Simulation summary

When a vacancy of Se in free-standing monolayer WSe2 (2H) under 2% biaxial tension is calculated with r2SCAN+rVV10 (remark: not checked against measurements), the E_form of the neutral state, Se-rich limit (μ_Se = bulk Se) is 3.29 eV, the E_f (q = 0, W-rich) is 2.49 eV and the E_f (q = 0, Se-rich) is 3.29 eV. When Au_S defect in a free-standing 2H-MoS2 monolayer is calculated with r2SCAN+rVV10 (remark: not checked against measurements), the formation energy when neutral (from fcc Au and α-S) is 3.55 eV.